compound & symmetry & functional & remark & top optical phonon [cm⁻¹] \\
\hline
As4Ga2In5P3 & #160 & r²SCAN & without LO-TO splitting & 335 \\